First-principles data

| Compound | System | Method | Remark | Result |
|---|---|---|---|---|
| theta-aluminum(III) oxide | missing O atom adjacent to an interstitial H atom (v$_{\mathrm{O}}$–H$_{\mathrm{i}}$), charge -1, at a 3-fold site of O, Cs symmetry, local vibrational mode: the highest of 3, an asymmetric Al-H-Al stretch | DFT (r2SCAN) | - | harmonic wavenumber 2150 cm-1; harmonic wavenumber (D in place of the defect's H) 1537 cm-1 |
| gaseous Ta(OMe)5⁺ | doublet, cation of: pentamethoxotantalum | ωB97X-D3(BJ) | - | Hirshfeld charge on the Ta atom 0.93 e; least positive Hirshfeld charge on one methoxo ligand -0.07 e; most positive Hirshfeld charge on one methoxo ligand 0.25 e; Hirshfeld spin population on the Ta atom 0.01; lowest Hirshfeld spin population on one methoxo ligand 0.00; highest Hirshfeld spin population on one methoxo ligand 0.96 |
| interstitial Cr inside the layer in free-standing monolayer 2H-MoSe2 | - | hybrid DFT (HSE06) | the same atoms are lower as another defect; such sites, shapes and spins missed their lab check | net spin moment (charge 0) 2 μB; distance from the Cr atom to its nearest neighbour, Mo (charge 0) 2.31 Å; Bader charge of the Cr atom (charge 0) 0.81 e; net spin moment (charge -1) 3 μB; distance from the Cr atom to its nearest neighbour, Mo (charge -1) 2.33 Å; Bader charge of the Cr atom (charge -1) 0.77 e |
| gas-phase reaction Al(OiPr)3 → Al(OH)(OiPr)2 + propene | - | ωB97M(2)//PBE0-D3(BJ) | not checked against measurements | reaction enthalpy at 298 K 59.3 kJ/mol |
| pair of neutral P and S atoms in vacuum | lowest-lying state found, unrestricted orbitals | scalar-relativistic r2SCAN | - | net number of unpaired spins (0.9 Å apart) 1; net number of unpaired spins (1 Å apart) 1; net number of unpaired spins (1.1 Å apart) 1; net number of unpaired spins (1.2 Å apart) 1; net number of unpaired spins (1.3 Å apart) 1; net number of unpaired spins (1.4 Å apart) 1 |
| Si(100)-p(2×2) (clean, buckled dimers) | surface Si atom (bonded to 3 Si, and to C and Al of the adsorbate; 0.4 Å below the adsorbate-free surface's top heavy atom) beside intact adsorbed AlHMe2, adsorbate coverage of 0.85 per nm² | HSE06 ΔSCF on r2SCAN+rVV10 geometries | its lab check passed, but had no case like this; at best metastable, as a reacted form is lower | core-level Si 2p3/2 binding energy (from the vacuum level of the adsorbate-free surface, calibrated to one measured line) 105.12 eV; core-level Si 2p3/2 binding-energy shift (relative to the substrate's own line) 0.83 eV |
| gas-phase ion-pair formation e⁻ + 4-NCC6H4NH2 → C7H4N⁺ (SMILES N#Cc1cc[c]cc1) + NH2⁻ + e⁻ | parent molecule: 4-aminobenzonitrile | B2GP-PLYP-D3(BJ)//ωB97X-D3(BJ) | not checked against measurements | thermochemical threshold energy at 0 K 12.69 eV |
| SrTiO$_3$ perovskite (2 Y_Sr + 1 Sr vacancy per 4 f.u.) | stress-free Pm cell, most stable ordering found, pseudocubic frame with a ≤ b ≤ c, single-domain state at 0 K, strain held fixed | DFT-PBEsol | the same calculation in r2SCAN+rVV10 missed its lab check; the cell is polar, so this may be a frozen ferroelectric's response; omits the quantum motion that keeps real SrTiO3 non-polar | mean static permittivity 58.2; static permittivity along a 55.3; static permittivity along b 32.6; static permittivity along c 86.7 |
| Ir(111), with a quarter layer of O in fcc hollows (2×2) | surface Ir atom (bonded to O and 9 Ir, and to O of the adsorbate; 1.1 Å below the adsorbate-free surface's top heavy atom) beside intact adsorbed RuO4, coverage 0.98 per nm² | r2SCAN ΔSCF on r2SCAN+rVV10 geometries | its lab check passed, but had no case like this; a bond of the surface opens | core-level Ir 4f7/2 binding energy (from the Fermi level, calibrated to one measured line) 61.05 eV; core-level Ir 4f7/2 binding-energy shift (relative to the substrate's own line) 0.24 eV; initial-state part of the Ir 4f7/2 shift (relative to the substrate's own line) 0.16 eV; final-state (screening) part of the Ir 4f7/2 shift (relative to the substrate's own line) 0.08 eV |
| pair of neutral B and K atoms in vacuum | lowest-lying state found, unrestricted orbitals | scalar-relativistic r2SCAN | - | expectation value of S² (2.2 Å apart) 2.01 |
| amorphous Si$_3$N$_4$ film surface with NH$_2$ and NH site densities of 4.3 and 4.3 nm⁻², respectively | reaction [C2F3O2]* + Ru(tmm)(CO)3 → [C2F3O2]Ru(tmm)(CO)2* + CO (Ru(tmm)(CO)3 = tricarbonyl(trimethylenemethane)ruthenium) at a full inhibitor layer of CF3COOH (bound by CF3COOH + NH2* → C2O2F3* + NH3; 3.4 per nm²), less one molecule per cell,, 1.16 nm² supercell | optB88-vdW//r2SCAN+rVV10 | not checked against measurements; an unconfirmed saddle; its edge-sharing tetrahedra may be unusually reactive; one patch of a glass that a learned potential made; the slab has a lower form | transition-state energy (relative to the separated reactants) 0.89 eV; activation barrier (from the adsorbed state) 1.81 eV |
| amorphous In-Zn mixed oxide with a molar In-to-Zn ratio of 1:1 | O atom (bonded to 3 In and 1 Zn; 3.47 Å from the defect) at an O vacancy (charge +2; the missing O was bonded to 3 In and 1 Zn; nearest metals Zn at 2.1 Å, In at 2.2 Å, In at 2.5 Å, In at 2.7 Å and Zn at 3.4 Å) | DFT (r2SCAN) | such values missed their lab check; a learned potential made the glass | quadrupole coupling C_Q of ¹⁷O 2.16 MHz; field-gradient asymmetry η 0.57 |
| free-standing slab model of the (110) surface of polar orthorhombic Pmn2_1 HfO$_2$ containing 5 cation layers | orientation given for a 3.4 × 5.1 × 3.8 Å bulk cell, uncapped film at its equilibrium in-plane lattice constants, areas referred to the as-cut film | r2SCAN+rVV10 | not checked against measurements | energy of the crystal that it was cut from relative to the bulk monoclinic (P21/c) phase 109.9 meV per cation |
| *NH$_3$ + *F → *NH$_2$ + *HF on Mo(111) | - | harmonic transition-state theory on r2SCAN+rVV10//rev-vdW-DF2 | the same calculation in rev-vdW-DF2 missed its lab check on barriers; a lower minimum lies just before the saddle | log10 of the forward rate constant in s⁻¹ (200 °C, per site at unit coverages) 3.3; log10 of the forward rate constant in s⁻¹ (300 °C, per site at unit coverages) 4.8; log10 of the forward rate constant in s⁻¹ (400 °C, per site at unit coverages) 5.8 |
| zinc telluride | interstitial W atom (W$_{\mathrm{i}}$), chemical potentials referenced to the elemental phases | r2SCAN+rVV10 with HSE06 band edges | a lower state may be missing; not checked against measurements | formation energy with Fermi level in mid gap 5.45 eV; most stable charge with Fermi level in mid gap 1 e |
| gas-phase reaction CH2CCHC(CH2)OH → CH2CCHC(CH2)O + H | - | a collision-limit estimate on ωB97M(2)//PBE0-D3(BJ) with Lindemann falloff | not checked against measurements | log10 of an upper bound on the rate constant in s⁻¹ (300 °C, in 100 Pa of N2) -15.2 |